monoclinic ZrTi3N4O2 (space group #8) was studied in MACE-MPA-0 (machine-learned potential), where its formation energy equals -1.99 eV per atom.

Sn3Si5 (space group P-43m) was studied in vdW-DF-cx, where its formation energy equals 0.15 eV per atom.

Within DFT (r2SCAN), Li3Lu3ZnAg2 (space group P-6) is found to have a formation energy of -0.17 eV per atom.

monoclinic CsBiN (space group #12) was studied in DFT-PBEsol, where its formation energy equals -0.26 eV per atom.

rhombohedral AgRhSe2 (space group #166) was studied in TM, where its formation energy equals -0.19 eV per atom.

tetragonal Ti2ZnGe (space group #139) was studied in MACE-MPA-0 (machine-learned potential), where its formation energy equals -0.42 eV per atom.

Within LAK, tetragonal Cs5AuO2Se (space group #123) is found to have a formation energy of -1.24 eV per atom.

Within DFT (r2SCAN), orthorhombic SrCuNiZn2 (space group #63) is found to have a formation energy of -0.12 eV per atom.

InSbTe3 (space group Cmc21) was studied in r2SCAN+D3(BJ)-ATM, where its formation energy equals -0.26 eV per atom.

Within DFT (LDA), tetragonal LaCdGa2Al (space group #119) is found to have a formation energy of -0.50 eV per atom.

Within DFT-PBEsol, rhombohedral Cd4MnSeTe4 (space group #160) (remark: not the ground state) is found to have a formation energy of -0.31 eV per atom.

Within hybrid DFT (HSE06), rhombohedral In4NAs2Sb (space group #160) is found to have a formation energy of 0.02 eV per atom.